First-principles data

AsP [R3m] was studied in r2SCAN+D4, where its E<sub>form</sub> equals 0.07 eV per atom.
Within r2SCAN, KSbO(OH)4 [P-1] is found to have an E<sub>form</sub> of -1.40 eV per atom.